DFT results

When FeCoNiZn [No. 216] is calculated with DFT (r2SCAN), the interband ε2 (3 eV) is 11 and the interband ε2 (5 eV) is 5.7.

We ran DFT (r2SCAN) on Ca$_{2}$ZrPt$_{3}$Ge$_{4}$ [No. 115] and found that its interband ε2 (3 eV) is 9.8 and its interband ε2 (5 eV) is 7.9.

When Pd2Zn5 [C2/c] is calculated with DFT (r2SCAN), the interband ε2 (0.5 eV) is 88, the interband ε2 (0.75 eV) is 56, the interband ε2 (1 eV) is 39, the interband ε2 (1.25 eV) is 26, the interband ε2 (1.5 eV) is 17 and the interband ε2 (2 eV) is 10.

We ran DFT (r2SCAN) on Nb$_{2}$Ni$_{4}$Zn$_{3}$ [No. 164] and found that its interband ε2 (0.5 eV) is 54, its interband ε2 (0.75 eV) is 29, its interband ε2 (1 eV) is 27, its interband ε2 (1.25 eV) is 24, its interband ε2 (1.5 eV) is 24 and its interband ε2 (2 eV) is 25.

When Sr$_{3}$Pd$_{4}$Zn$_{2}$ [No. 12] is calculated with DFT (r2SCAN), the interband ε2 (3 eV) is 8.2 and the interband ε2 (5 eV) is 3.4.

When LaPt$_{2}$In$_{5}$ [No. 71] is calculated with DFT (r2SCAN), the interband ε2 (0.5 eV) is 32, the interband ε2 (0.75 eV) is 30, the interband ε2 (1 eV) is 33, the interband ε2 (1.25 eV) is 34, the interband ε2 (1.5 eV) is 33 and the interband ε2 (2 eV) is 27.

We ran DFT (r2SCAN) on CaMnNiAs$_{2}$ [No. 119] and found that its interband ε2 (0.5 eV) is 42, its interband ε2 (0.75 eV) is 25, its interband ε2 (1 eV) is 18, its interband ε2 (1.25 eV) is 15, its interband ε2 (1.5 eV) is 12 and its interband ε2 (2 eV) is 11.

We ran DFT (r2SCAN) on La$_{6}$RhIr$_{2}$Pd [No. 146] and found that its interband ε2 (0.5 eV) is 50, its interband ε2 (0.75 eV) is 37, its interband ε2 (1 eV) is 33, its interband ε2 (1.25 eV) is 28, its interband ε2 (1.5 eV) is 22 and its interband ε2 (2 eV) is 13.

When Cu2RhSe2S [C2/m] is calculated with DFT (r2SCAN), the interband ε2 (3 eV) is 7.9 and the interband ε2 (5 eV) is 5.8.

We ran DFT (r2SCAN) on Y$_{5}$PtCu$_{4}$ [No. 123] and found that its interband ε2 (3 eV) is 6.2 and its interband ε2 (5 eV) is 10.

When Ca$_{2}$PdGa$_{3}$Al$_{4}$ [No. 115] is calculated with DFT (r2SCAN), the interband ε2 (0.5 eV) is 36, the interband ε2 (0.75 eV) is 32, the interband ε2 (1 eV) is 27, the interband ε2 (1.25 eV) is 17, the interband ε2 (1.5 eV) is 21 and the interband ε2 (2 eV) is 19.

We ran DFT (r2SCAN) on Mg$_{2}$IrAu [No. 225] and found that its interband ε2 (0.5 eV) is 50, its interband ε2 (0.75 eV) is 45, its interband ε2 (1 eV) is 27, its interband ε2 (1.25 eV) is 21, its interband ε2 (1.5 eV) is 18 and its interband ε2 (2 eV) is 13.

We ran DFT (r2SCAN) on Sr$_{4}$Pt$_{2}$Cu [No. 166] and found that its interband ε2 (3 eV) is 7.7 and its interband ε2 (5 eV) is 3.8.

We ran r2SCAN+rVV10 on La$_{4}$SiTeSe$_{2}$ [No. 10] and found that its interband ε2 (0.5 eV) is 14, its interband ε2 (0.75 eV) is 6.2, its interband ε2 (1 eV) is 3.7, its interband ε2 (1.25 eV) is 3.9, its interband ε2 (1.5 eV) is 6.1 and its interband ε2 (2 eV) is 5.6.

We ran DFT (r2SCAN) on MnRh$_{4}$Al$_{3}$ [No. 47] and found that its interband ε2 (3 eV) is 13 and its interband ε2 (5 eV) is 6.2.

When Hf$_{3}$Zr$_{2}$Pt$_{3}$ [No. 193] is calculated with DFT (r2SCAN), the interband ε2 (3 eV) is 13 and the interband ε2 (5 eV) is 13.